Within HISS, N on O's site near the interface of amorphous HfO2 on amorphous In3GaZn2O8 (6.4 Å into the amorphous In3GaZn2O8 from interface 1) (remark: one site in one model; shallow levels aren't counted; includes a wider rearrangement of the stack) is found to have a stable charge with the Fermi level at the VBM of amorphous In3GaZn2O8 of 3 e and a stable charge with the Fermi level at the CBM of amorphous In3GaZn2O8 of -1 e.

missing O atom near the interface of amorphous Al2O3 with amorphous In3GaZn2O8 (6.8 Å into the amorphous In3GaZn2O8 from interface 1, at a site bonded to 1 Ga + 1 In + 2 Zn) was studied in TASK (remark: one site in one model; shallow levels aren't counted; includes a wider rearrangement of the stack; a lower structure may be missing), where its stable charge with the Fermi level at the VBM of amorphous In3GaZn2O8 equals 2 e and its stable charge with the Fermi level at the CBM of amorphous In3GaZn2O8 equals 0.00 e.